We ran transition-state theory on HSE06-D3(BJ)//r²SCAN+rVV10 with a CCSD(T) cluster correction on the reaction GeCl3* + H* → GeCl2* + HCl(g) (elimination from an adsorbed fragment; the group's Cl leaves with the other site's H) at the two atoms of one dimer (Si-GeCl3 and Si-H) on otherwise H-terminated Si(001)-(2×1) (2.36 nm² supercell) (remark: not checked against measurements; the products lie above the transition state; the saddle may be that of another motion) and found that its log₁₀(k/s⁻¹) for barrier crossing at 400 °C is -8.3, its log₁₀(k/s⁻¹) for barrier crossing at 600 °C is -3.1, its log₁₀(k/s⁻¹) for barrier crossing at 800 °C is 0.1 and its log₁₀(k/s⁻¹) for barrier crossing at 1000 °C is 2.3. We ran transition-state theory on r²SCAN+rVV10 on the reaction NH3 → NH2* + H* (dissociative adsorption) on rutile TiO2 (110) with no adsorbates (1.15 nm² surface cell) (remark: this method missed its lab check on barriers; sensitive to the slab's thickness) and found that its log₁₀ of the first-order rate constant for reaction from the adsorbed state, in s⁻¹, at 100 °C is 3.4, its log₁₀ of the first-order rate constant for reaction from the adsorbed state, in s⁻¹, at 200 °C is 5.2, its log₁₀ of the first-order rate constant for reaction from the adsorbed state, in s⁻¹, at 300 °C is 6.4 and its log₁₀ of the first-order rate constant for reaction from the adsorbed state, in s⁻¹, at 400 °C is 7.3. When the reaction SnH2* → SnH* + H* (decomposition of an adsorbed fragment; the group's H moves to a surface Ge atom that is bonded to its site) bridging neighbouring atoms of two dimers in one row (Ge and Ge) on otherwise clean Ge(001)-(2×1) surface (2.56 nm² surface cell) is calculated with transition-state theory on r²SCAN+rVV10 (remark: this method missed its lab check on barriers; a state with two lone dangling bonds may have a lower, spin-polarized form; the surface rearranged as it relaxed), the log10 of the rate constant in s⁻¹ at 300 °C is 7.7, the log10 of the rate constant in s⁻¹ at 400 °C is 8.4 and the log10 of the rate constant in s⁻¹ at 500 °C is 9.0. When the etch step (*CH2)SiF(CH3)2 + HF(g) + NH3(g) → *CH3 + NH3(g) + SiF2(CH3)2(g) (HF breaking the last Si-C back bond, with NH3 as the proton's relay) on single-silanol-terminated (101) surface of α-cristobalite SiO2 with a hydroxyl density of 4.9 nm⁻² (1.63 nm² surface cell) is calculated with transition-state theory on HSE06-D3(BJ)//r²SCAN+rVV10 with a ωB97M-V cluster correction (remark: r2SCAN+rVV10 missed its lab check on barriers; a higher saddle may lie on the way), the base-10 logarithm of the first-order rate constant in s⁻¹ for reaction of the adsorbed reactant at 25 °C is -15.2, the base-10 logarithm of the first-order rate constant in s⁻¹ for reaction of the adsorbed reactant at 250 °C is -3.3 and the base-10 logarithm of the first-order rate constant in s⁻¹ for reaction of the adsorbed reactant at 600 °C is 2.9. We ran transition-state theory on ωB97M-V//r²SCAN+rVV10 on the reaction AsH2* → AsH* + H* (decomposition of an adsorbed fragment; the group's H moves to a surface As atom that is three or more bonds from its site) at two bonded surface atoms (In-AsH2 and As-H) on otherwise bare InAs(110) (1.57 nm² surface cell) (remark: r2SCAN+rVV10 missed its lab check on barriers; a higher saddle may lie on the way; the surface rearranged as it relaxed) and found that its log10 of the rate constant in s⁻¹ at 400 °C is -0.8, its log10 of the rate constant in s⁻¹ at 550 °C is 1.4 and its log10 of the rate constant in s⁻¹ at 700 °C is 3.0. When the reaction O-TiCl3* + H2O → O-TiCl2(OH)* + HCl (co-reactant's ligand exchange; following O-H* + TiCl4 → O-TiCl3* + HCl; the grafted Ti is bonded to one O and one OH of the surface) on amorphous HfO2 with 6.7 × 10¹⁴ OH groups/cm² (1.19 nm² supercell) is calculated with transition-state theory on HSE06-D3(BJ)//r²SCAN+rVV10 (remark: r2SCAN+rVV10 missed its lab check on barriers; one patch of a glass that a learned potential made; the products lie above the transition state), the log10 of the first-order rate constant in s⁻¹ for barrier crossing from the adsorbed state at 300 °C is 8.0 and the log10 of the first-order rate constant in s⁻¹ for barrier crossing from the adsorbed state at 400 °C is 8.6. We ran transition-state theory on rev-vdW-DF2//r²SCAN+rVV10 on the etch step *ReO3 + *Cl → ReO3Cl(g) (the Re is an adatom, and takes Cl from the terrace) on Re(0001) with 5.7 Cl per nm² on its terrace (1.05 nm² cell) (remark: not checked against measurements; a higher saddle may lie on the way; the products lie above the transition state) and found that its log10 of the rate constant for crossing the barrier (in s⁻¹) at 25 °C is -11.6, its log10 of the rate constant for crossing the barrier (in s⁻¹) at 250 °C is -1.4 and its log10 of the rate constant for crossing the barrier (in s⁻¹) at 600 °C is 4.0. When the etch step (*N)SiF3 + HF(g) + NH3(g) → *NH + NH3(g) + SiF4(g) (HF breaking the last Si-N back bond, with NH3 as the proton's relay; once the site has reacted with 2 HF) on a-Si3N4 (NH2 areal density = 4.3 nm⁻², NH areal density = 4.3 nm⁻²) (at the Si atom initially coordinated to three F at 1.58, 1.58 and 1.58 Å and one N at 1.67 Å, breaking the 1.67 Å bond, 1.16 nm² supercell) is calculated with transition-state theory on rev-vdW-DF2//r²SCAN+rVV10 (remark: r2SCAN+rVV10 missed its lab check on barriers; its edge-sharing tetrahedra may be unusually reactive; one patch of a glass that a learned potential made; one site of one small amorphous model; the products lie above the transition state; the surface is metastable, as it has a lower form), the base-10 log of the barrier-crossing rate constant (s⁻¹) at 25 °C, intermediate as initial state is 3.1, the base-10 log of the barrier-crossing rate constant (s⁻¹) at 250 °C, intermediate as initial state is 7.3 and the base-10 log of the barrier-crossing rate constant (s⁻¹) at 600 °C, intermediate as initial state is 9.6. When the reaction Ga(CH3)2* → GaCH3* + CH3* (decomposition of an adsorbed fragment; the group's CH3 moves to a surface Al atom that is three or more bonds from its site, and its Ga atom bonds to a surface N atom that is two bonds from its site) at two bonded surface atoms (Al-H and N-Ga(CH3)2) on otherwise clean AlN(10-10) (1.23 nm² cell) is calculated with transition-state theory on r²SCAN+rVV10 (remark: this method missed its lab check on barriers), the log10 of the rate constant in s⁻¹ at 1100 °C is 11.5, the log10 of the rate constant in s⁻¹ at 1350 °C is 11.6 and the log10 of the rate constant in s⁻¹ at 1600 °C is 11.7. When the ligand transfer F* + HCOOH → HCOO* + HF, which hands HCOO to a top Al atom (originally bonded to 2 O and 2 F) on α-Al2O3(0001) slab with a fluorinated surface holding 10.2 F per nm² (1.37 nm² surface cell) is calculated with transition-state theory on r²SCAN+rVV10 (remark: this method missed its lab check on barriers; a lower path may exist; the products lie above the transition state; the starting site has a lower form), the log10 of the first-order rate constant in s⁻¹ for reaction of the adsorbed reactant at 150 °C is -0.2, the log10 of the first-order rate constant in s⁻¹ for reaction of the adsorbed reactant at 250 °C is 2.4 and the log10 of the first-order rate constant in s⁻¹ for reaction of the adsorbed reactant at 350 °C is 4.1. When the ligand transfer Cl* + Hhfac → hfac* + HCl, which hands hfac to a top Ga atom (originally bonded to 3 N and 2 Cl) on Cl-covered GaN(0001) having three Cl atoms for each four uppermost Ga (1.05 nm² surface cell) is calculated with transition-state theory on HSE06-D3(BJ)//r²SCAN+rVV10 (remark: r2SCAN+rVV10 missed its lab check on barriers; a higher saddle may lie on the way; a lower path may exist; the polar slab has an unscreened field), the log10 of the first-order rate constant in s⁻¹ for reaction of the adsorbed reactant at 150 °C is -3.7, the log10 of the first-order rate constant in s⁻¹ for reaction of the adsorbed reactant at 250 °C is -0.7 and the log10 of the first-order rate constant in s⁻¹ for reaction of the adsorbed reactant at 350 °C is 1.3. We ran transition-state theory on RPBE//r²SCAN+rVV10 on the etch step (*Si)SiH3 + *Ge-H → *Si-*Ge + SiH4(g) (SiH4 leaving, with a neighbour's H; once the site has reacted with 2 H2) on H-covered Si0.5Ge0.5(100) surface (2×1, 1 H on each dimer atom) (on the Si atom starting with three Si–H bonds (1.48, 1.49, 1.49 Å) and one Si–Si bond (2.35 Å), rupture of the 2.35 Å bond, 1.22 nm² per cell) (remark: r2SCAN+rVV10 missed its lab check on barriers; a lower path may exist; one random arrangement of the alloy) and found that its log10(k/s⁻¹) for barrier crossing at 25 °C is -14.9, its log10(k/s⁻¹) for barrier crossing at 250 °C is -2.3 and its log10(k/s⁻¹) for barrier crossing at 600 °C is 4.4. When the reaction F* + H* → HF(g) (recombinative desorption) at two neighbouring top atoms (Ge-F and Sn-H) on otherwise H-covered Ge(111) (1.25 nm² cell) is calculated with transition-state theory on r²SCAN+rVV10 (remark: this method missed its lab check on barriers), the log10 of the rate constant in s⁻¹ at 300 °C is -0.3, the log10 of the rate constant in s⁻¹ at 400 °C is 1.7 and the log10 of the rate constant in s⁻¹ at 500 °C is 3.1. We ran transition-state theory on rev-vdW-DF2//r²SCAN+rVV10 on the reaction H2O → OH* + H* (dissociative adsorption) on unpassivated Al(111) surface (1.10 nm² surface cell) (remark: r2SCAN+rVV10 missed its lab check on barriers) and found that its log₁₀ of the first-order rate constant for reaction from the adsorbed state, in s⁻¹, at 300 °C is 8.2 and its log₁₀ of the first-order rate constant for reaction from the adsorbed state, in s⁻¹, at 400 °C is 8.8. When the reaction PH2* + H* → PH* + H2(g) (elimination from an adsorbed fragment; the group's H leaves with the other site's H) at a threefold atom at the trench's edge and the dimer atom that it bears (Ga-PH2 and As-H) on otherwise bare β2(2×4)-reconstructed GaAs(001) surface (2.55 nm² surface cell) is calculated with transition-state theory on RPBE//r²SCAN+rVV10 (remark: not checked against measurements), the log10 of the rate constant in s⁻¹ at 400 °C is -1.6, the log10 of the rate constant in s⁻¹ at 550 °C is 1.0 and the log10 of the rate constant in s⁻¹ at 700 °C is 2.8. We ran transition-state theory on HSE06-D3(BJ)//r²SCAN+rVV10 on the reaction H* + H* → H2(g) (recombinative desorption) at two bonded surface atoms (Ga-H and N-H) on otherwise clean GaN(10-10), with one Mg atom in the nearest like top site that isn't bonded to the site (1.32 nm² cell) (remark: r2SCAN+rVV10 missed its lab check on barriers) and found that its log10 of the rate constant in s⁻¹ at 700 °C is 1.8, its log10 of the rate constant in s⁻¹ at 900 °C is 3.8 and its log10 of the rate constant in s⁻¹ at 1100 °C is 5.2.